According to r2SCAN+U, Sr$_4$Co$_3$RuO$_{12}$ (space group P2/m) has a formation energy of -2.01 eV atom⁻¹.